Calculations on triclinic C20H5F5 (P-1, triclinic) with r2SCAN+rVV10 yield an effective mass of holes in a direction inclined at 18° to [1−10] of 11 mₑ and an effective hole mass along a direction tilted 25° from the normal to the b–c plane of 24 mₑ.

With r2SCAN+rVV10, we obtain for rhombohedral K2TlDyI6 (R3, rhombohedral) an ab-plane hole mass of 1.9 mₑ and a c-axis hole effective mass of 2.8 mₑ.

Calculations on C12H9FN2O (Cc) with r2SCAN+rVV10 yield a c-axis hole effective mass of 6.9 mₑ and a hole effective mass perpendicular to the bc plane of 28 mₑ.

Calculations on CuAlZrS4 (Imma) with r2SCAN yield a hole effective mass along [100] of 0.56 mₑ, a c-axis hole effective mass of 0.72 mₑ and a m*_h,b of 0.89 mₑ.

Calculations on monoclinic MgMn2O4 (magnesium manganite) (P21, monoclinic) with r2SCAN+U yield a m* of holes at 11° from the a-axis of 2.4 mₑ, a m* of holes at 11° from the normal to (001) of 7.1 mₑ and a m*_h,b of 17 mₑ.

Calculations on monoclinic Rb2NdTbS4 (P2/m, monoclinic) with r2SCAN+rVV10 yield a hole effective mass along [100] of 0.65 mₑ, a m*_h,b of 0.66 mₑ and an out-of-plane hole effective mass (⊥ ab) of 3.9 mₑ.

Calculations on Na2PdSe2 (Cmc21) with r2SCAN yield a c-axis hole effective mass of 1.2 mₑ, a hole effective mass along [100] of 1.7 mₑ and a m*_h,b of 1.9 mₑ.

Calculations on Pb4Ti3TeO13 (R3m) with r2SCAN yield an ab-plane hole mass of 1.5 mₑ and a c-axis hole effective mass of 1.8 mₑ.

With r2SCAN, we obtain for SrGdAl3O7 melilite (Cmm2, orthorhombic) a c-axis hole effective mass of 3.2 mₑ and a m*_h,b of 10 mₑ.

Calculations on AgBiPtS3 (P212121) with r2SCAN yield a m*_h,b of 0.87 mₑ, a c-axis hole effective mass of 1.1 mₑ and a hole effective mass along [100] of 4.3 mₑ.

Calculations on KY(SeO4)2 (C2/m) with r2SCAN yield a m*_h,b of 3.0 mₑ and an effective mass of holes in a direction inclined at 19° to [10−1] of 4.8 mₑ.

With r2SCAN+U, we obtain for orthorhombic CaNiSnO(PO4)2 (Pnma, orthorhombic) a m*_h,b of 3.3 mₑ and a hole effective mass along [100] of 17 mₑ.